Q: What does r2SCAN molecular dynamics give for the recoil ejection of HfS from the surface of reconstructed bare m-HfO2 (001) doped with S on O sites (0.9 nm⁻²) (E_kick = 21.61 eV away from the surface along its normal, on HfS as a whole incl. bridging ligands, single run, 5 Hf-O and 2 S-Hf anchoring bonds, Hf 0.88 Å below the topmost atom, 1.06 nm² cell, 0 K)?
A: The change in potential energy ΔU at t = 13.28 fs is 1.99 eV, the change in potential energy ΔU at t = 24.08 fs is 3.96 eV, the change in potential energy ΔU at t = 37.79 fs is 6.18 eV, the change in potential energy ΔU at t = 52.39 fs is 7.99 eV, the change in potential energy ΔU at t = 68.07 fs is 9.60 eV and the change in potential energy ΔU at t = 88.67 fs is 13.44 eV.

Task: estimate the r2SCAN molecular dynamics result for one impact of a neutral 25 eV Ar atom on rearranged form of bare β-Si3N4(0001) (incident along the normal, aimed at a point 0.1 Å from the highest atom, which is N, on a line that passes 0.10 Å from N at the top and 1.47 Å from Si 0.6 Å below the top, slab at 0 K, depths below the host's highest atom, negative above it) (remark: one trajectory, not a mean).
Answer: change in potential energy ΔU at t = 1.2 fs 0.00 eV, change in potential energy ΔU at t = 7.1 fs 0.22 eV, change in potential energy ΔU at t = 13.1 fs 2.03 eV, change in potential energy ΔU at t = 19.7 fs 8.13 eV, change in potential energy ΔU at t = 23 fs 9.89 eV and change in potential energy ΔU at t = 31.3 fs 9.28 eV

Q: What does r2SCAN molecular dynamics give for the recoil ejection of Cl from the surface of initially bare Mo(110), then modified (added Cl: 10.7 per nm²) (kick along the outward normal to the Cl atom, which has 1 Cl-Mo bond to the surface and is outermost, 0.84 nm² cell at 0 K, one trajectory after a recoil of 3.488 eV)?
A: The change in potential energy ΔU at t = 13.78 fs is 0.67 eV, the change in potential energy ΔU at t = 25.92 fs is 1.31 eV, the change in potential energy ΔU at t = 43 fs is 1.91 eV, the change in potential energy ΔU at t = 63.5 fs is 2.30 eV, the change in potential energy ΔU at t = 83.49 fs is 2.50 eV and the change in potential energy ΔU at t = 110.01 fs is 2.61 eV.

Task: estimate the r2SCAN molecular dynamics result for the recoil ejection of W from the surface of pristine W(110) after an uptake of 4.7 H atoms nm⁻² (outward kick perpendicular to the surface on the W atom (10 W-W plus 2 W-H surface bonds, 1.11 Å below the top atom), 0.85 nm² supercell at 0 K, one trajectory after 11.54 eV recoil).
Answer: change in potential energy ΔU at t = 161.42 fs 9.86 eV, change in potential energy ΔU at t = 210.32 fs 10.10 eV and change in potential energy ΔU at t = 271.33 fs 10.26 eV

Task: estimate the r2SCAN molecular dynamics result for one impact of a neutral 15 eV Ar atom on initially bare Si(100), with buckled dimers (p(2×2)), after adding 13.5 F per nm² (incident along the normal, aimed at a point 0.1 Å from the highest atom, which is F, on a line that passes 0.10 Å from F 1.0 Å above the top and 1.01 Å from Si 0.2 Å below the top, slab at 0 K, depths below the host's highest atom, negative above it) (remark: the total energy wasn't well conserved; one trajectory, not a mean).
Answer: change in potential energy ΔU at t = 372 fs 6.53 eV and change in potential energy ΔU at t = 498 fs 5.98 eV

Q: What does r2SCAN molecular dynamics give for the recoil ejection of AlF from the surface of rearranged form of amorphous Al2O3 with F, then modified (O replaced by 2 F: 0.9 per nm²) (AlF (bridging ligands included) given a 27.5 eV kick normal to and out of the surface, 3 Al-O, 1 Al-F and 1 F-Al bonds to the surface, Al lying 3.95 Å below the top atom, 1.11 nm² lateral cell, 0 K, one MD run) (remark: a learned potential made the glass)?
A: The change in potential energy ΔU at t = 5.09 fs is 2.66 eV, the change in potential energy ΔU at t = 10.61 fs is 7.28 eV, the change in potential energy ΔU at t = 16.87 fs is 11.04 eV, the change in potential energy ΔU at t = 23.86 fs is 12.16 eV, the change in potential energy ΔU at t = 33.2 fs is 12.79 eV and the change in potential energy ΔU at t = 43.93 fs is 14.45 eV.

Q: What does r2SCAN molecular dynamics give for one impact of a neutral 50 eV Ar atom on single free layer of graphene (0° off normal, aimed 0.1 Å from the center of the most open top-layer hollow, initial line of flight 1.32 and 1.36 Å from two top C atoms, T_sub = 0 K, depth w.r.t. the uppermost host atom (+ below, − above)) (remark: one trajectory, not a mean)?
A: The change in potential energy ΔU at t = 41.2 fs is 29.41 eV, the change in potential energy ΔU at t = 81.8 fs is 30.54 eV, the change in potential energy ΔU at t = 115.4 fs is 27.31 eV, the change in potential energy ΔU at t = 137.8 fs is 19.49 eV, the change in potential energy ΔU at t = 158.7 fs is 20.19 eV and the change in potential energy ΔU at t = 178.9 fs is 25.66 eV.

Q: What does r2SCAN molecular dynamics give for the recoil ejection of SiO from the surface of Si0.5Ge0.5(100)-(2×1), with one H on each dimer atom, then modified (added O: 19.6 per nm²) (kick along the outward normal to the group SiO as a whole with ligands that it shared with its neighbours, which has 2 Si-O, 1 Si-Ge and 1 O-Si bonds to the surface and whose Si lies 4.75 Å below the highest atom, 1.22 nm² cell at 0 K, one trajectory after a recoil of 16.37 eV) (remark: may be off, as the trajectory didn't conserve energy well)?
A: The change in potential energy ΔU at t = 121.59 fs is 11.26 eV, the change in potential energy ΔU at t = 154.59 fs is 10.68 eV, the change in potential energy ΔU at t = 192.09 fs is 10.83 eV, the change in potential energy ΔU at t = 229.59 fs is 11.30 eV and the change in potential energy ΔU at t = 265.59 fs is 10.70 eV.

Task: estimate the r2SCAN molecular dynamics result for the recoil ejection of Cu from the surface of pristine Cu(111) after an uptake of 9.1 H atoms nm⁻² (outward kick perpendicular to the surface on the Cu atom (9 Cu-Cu plus 2 Cu-H surface bonds, 0.93 Å below the top atom), 0.66 nm² supercell at 0 K, one trajectory after 5.27 eV recoil).
Answer: change in potential energy ΔU at t = 132.79 fs 4.73 eV and change in potential energy ΔU at t = 178.99 fs 4.90 eV

Task: estimate the r2SCAN molecular dynamics result for one impact of a neutral 25 eV Ar atom on α-cristobalite SiO2(101) with 2.4 OSiMe3 and 2.4 OH per nm² (incident along the normal, on a line that passes 1.79 Å from H 0.4 Å above the top and 1.19 Å from H 0.1 Å below the top, slab at 0 K, depths below the host's highest atom, negative above it) (remark: the total energy wasn't well conserved; one trajectory, not a mean).
Answer: change in potential energy ΔU at t = 1.2 fs -0.02 eV, change in potential energy ΔU at t = 7.1 fs 0.08 eV, change in potential energy ΔU at t = 13 fs 0.59 eV, change in potential energy ΔU at t = 19 fs 1.86 eV, change in potential energy ΔU at t = 25.1 fs 2.80 eV and change in potential energy ΔU at t = 31.5 fs 2.67 eV

Q: What does r2SCAN molecular dynamics give for the recoil ejection of ZrF from the surface of initially bare monoclinic ZrO2(-111), then modified (O replaced by 2 F: 0.8 per nm²) (kick along the outward normal to the group ZrF as a whole with ligands that it shared with its neighbours, which has 5 Zr-O, 1 Zr-F and 1 F-Zr bonds to the surface and whose Zr lies 1.15 Å below the highest atom, 1.33 nm² cell at 0 K, one trajectory after a recoil of 21.11 eV) (remark: may be off, as the trajectory didn't conserve energy well)?
A: The change in potential energy ΔU at t = 8.81 fs is 1.83 eV, the change in potential energy ΔU at t = 18.42 fs is 4.64 eV, the change in potential energy ΔU at t = 29.01 fs is 7.01 eV, the change in potential energy ΔU at t = 39.51 fs is 9.30 eV, the change in potential energy ΔU at t = 55.5 fs is 10.67 eV and the change in potential energy ΔU at t = 75.87 fs is 11.42 eV.

Task: estimate the r2SCAN molecular dynamics result for one impact of a neutral 5 eV O atom on one-layer-thick 2D MoS2 (normal-incidence trajectory aimed 0.1 Å off the highest Mo, 1.77 Å from one top-layer S and 1.80 Å from another, slab at 0 K, depths from the highest host atom, positive downward) (remark: the total energy wasn't well conserved; one trajectory, not a mean).
Answer: change in potential energy ΔU at t = 1.2 fs -0.08 eV, change in potential energy ΔU at t = 9.2 fs -0.11 eV, change in potential energy ΔU at t = 17.3 fs 0.10 eV, change in potential energy ΔU at t = 25.8 fs 0.80 eV, change in potential energy ΔU at t = 35.2 fs 1.58 eV and change in potential energy ΔU at t = 50 fs 0.75 eV

Task: estimate the r2SCAN molecular dynamics result for the recoil ejection of Ni from the surface of clean Ni(110) (topmost Ni, 7-fold coordinated to Ni atoms of the surface, recoiling along the outward normal with an initial 5.728 eV, lateral cell area 0.68 nm², 0 K, single MD trajectory).
Answer: change in potential energy ΔU at t = 143.95 fs 5.04 eV

Task: estimate the r2SCAN molecular dynamics result for the recoil ejection of AlO from the surface of pristine Al(111) after an uptake of 3.6 O atoms nm⁻² (outward-normal kick to the whole AlO group incl. shared ligands, 6 Al-Al, 1 Al-O and 2 O-Al bonds to the surface, Al 0.61 Å below the highest atom, 0.83 nm² cell, 0 K, single trajectory at 12.33 eV recoil).
Answer: change in potential energy ΔU at t = 63.91 fs 6.87 eV, change in potential energy ΔU at t = 77.68 fs 7.24 eV, change in potential energy ΔU at t = 93.59 fs 7.64 eV, change in potential energy ΔU at t = 112.84 fs 8.10 eV, change in potential energy ΔU at t = 133.06 fs 8.80 eV and change in potential energy ΔU at t = 152.97 fs 9.09 eV

Q: What does r2SCAN molecular dynamics give for the recoil ejection of TiF from the surface of bare TiN(100) modified by 3:1 F-for-N replacement (1.4/nm²) (single-trajectory MD, 8.397 eV recoil of the whole TiF group along the outward surface normal, 4 Ti-N and 1 Ti-F bonds to the surface, Ti 1.79 Å below the highest atom, 0.71 nm² cell, 0 K)?
A: The change in potential energy ΔU at t = 10.41 fs is 0.67 eV, the change in potential energy ΔU at t = 22.28 fs is 1.99 eV, the change in potential energy ΔU at t = 35.51 fs is 3.66 eV, the change in potential energy ΔU at t = 50.51 fs is 4.91 eV, the change in potential energy ΔU at t = 70.16 fs is 5.68 eV and the change in potential energy ΔU at t = 92.61 fs is 6.29 eV.

Task: estimate the r2SCAN molecular dynamics result for the recoil ejection of C from the surface of Si–H-terminated 4H-SiC(0001) (one H on each outermost Si) (PKA: C, 4 C-Si bonds to the surface, depth 2.10 Å below the highest atom, recoil energy 19.69 eV at polar angle 25° from the outward normal, random unblocked azimuth, 0.98 nm² cell, 0 K, single MD trajectory).
Answer: change in potential energy ΔU at t = 35.49 fs 14.45 eV, change in potential energy ΔU at t = 47.46 fs 16.06 eV, change in potential energy ΔU at t = 60.97 fs 16.69 eV and change in potential energy ΔU at t = 77.66 fs 16.13 eV

Task: estimate the r2SCAN molecular dynamics result for the recoil ejection of GeH from the surface of H-terminated Ge(100)-(2×1) (one H per dimer atom) (single trajectory, recoil energy 8.04 eV, whole GeH group kicked along the outward surface normal, 3 Ge–Ge bonds to the surface, group's Ge atom 1.45 Å below the topmost atom, 1.28 nm² cell, 0 K).
Answer: change in potential energy ΔU at t = 121.57 fs 5.64 eV, change in potential energy ΔU at t = 149.39 fs 5.95 eV and change in potential energy ΔU at t = 181.88 fs 6.22 eV

Task: estimate the r2SCAN molecular dynamics result for the recoil ejection of O from the surface of clean (100) surface of MgO (outermost O held by 5 O-Mg bonds to the surface, knocked at 50° to the outward normal with a random open azimuth, 13.41 eV recoil, single trajectory, 1.41 nm² slab cell, 0 K).
Answer: change in potential energy ΔU at t = 55.8 fs 9.59 eV and change in potential energy ΔU at t = 67.3 fs 10.14 eV

Q: What does r2SCAN molecular dynamics give for one impact of a neutral 25 eV Ar atom on one-layer-thick 2D WS2 (0° off normal, aimed 0.1 Å from the center of the most open top-layer hollow, initial line of flight 1.73 and 1.87 Å from two top S atoms, T_sub = 0 K, depth w.r.t. the uppermost host atom (+ below, − above)) (remark: one trajectory, not a mean)?
A: The change in potential energy ΔU at t = 308.9 fs is 5.38 eV.

Task: estimate the r2SCAN molecular dynamics result for the recoil ejection of Ir from the surface of clean Ir(111) (12.25 eV recoil of the topmost Ir atom (9 Ir-Ir bonds to the surface) at 25° to the outward normal, random open azimuth, 0.76 nm² supercell, 0 K, one trajectory).
Answer: change in potential energy ΔU at t = 18.33 fs 1.24 eV, change in potential energy ΔU at t = 34.98 fs 2.41 eV, change in potential energy ΔU at t = 52.63 fs 3.51 eV, change in potential energy ΔU at t = 71.57 fs 4.76 eV, change in potential energy ΔU at t = 95.93 fs 6.12 eV and change in potential energy ΔU at t = 123.13 fs 7.24 eV

Task: estimate the r2SCAN molecular dynamics result for the recoil ejection of F from the surface of AlN(0001), with NH2 on three in four of the top Al atoms and NH3 on the rest, then modified (NH2 replaced by F: 1.0 per nm²) (F coordinated to 1 Al of the surface and sitting 0.80 Å below the top atom, one run after a 9.106 eV kick straight out along the normal, lateral cell area 1.00 nm², 0 K).
Answer: change in potential energy ΔU at t = 5.73 fs 1.09 eV, change in potential energy ΔU at t = 11.92 fs 2.24 eV, change in potential energy ΔU at t = 17.45 fs 2.98 eV, change in potential energy ΔU at t = 24.54 fs 3.79 eV, change in potential energy ΔU at t = 30.85 fs 4.35 eV and change in potential energy ΔU at t = 38.91 fs 4.80 eV